one additional O atom incorporated in an amorphous Ru80P20 matrix, mean over cells, at the most stable site; r²SCAN (remark: a most stable site has a host atom moved to another place, and a lower one may have been missed; a learned potential made the glass); r_min from O to the host 1.96 Å; coordination of O 4